- NbTlOF$_{4}$ [C2], (100) surface, film thickness 13.9 Å: HISS valence band maximum below the vacuum level 9.08 eV
- In$_{2}$Cu$_{2}$Sb [C2/m], Li at the Cu position, 1-in-12 replacement: r2SCAN N(E) within ~0.4 eV of E$_{F}$ 0.332 states/eV per atom
- Ru$_{3}$Mo$_{2}$Si$_{3}$Ge$_{2}$ [P2/m], neutral Ru-site vacancy (next to 2 Ge, 2 Mo, 4 Ru and 6 Si), 30-atom supercell: PBEsol N(E) within ~0.4 eV of E$_{F}$ 0.601 states/eV per atom
- Cd$_{4}$MgS$_{3}$Se$_{2}$ [P1], neutral Se-site vacancy (next to 3 Cd and 1 Mg), 30-atom cell, chemical potentials of the pure elements: PBEsol formation energy 2.77 eV